Calculated properties

Formula, System, Method, Remark, C_Q(¹⁷O) [MHz]
a-InGaZnO4 (cooling rate 270 K/ps), "O atom (bonded to 2 Ga and 1 Zn; 3.56 Å from the defect) at interstitial H (charge -1; as a hydroxyl; nearest metals Ga at 2.4 Å, In at 2.5 Å, Zn at 2.5 Å, In at 2.8 Å and In at 2.8 Å)", LAK on r2SCAN geometries, "such values missed their lab check; a learned potential made the glass; metals trap two of the electrons, and in HSE06 such forms are almost never as stable as charge +1; includes a lasting rearrangement of the glass", 5.21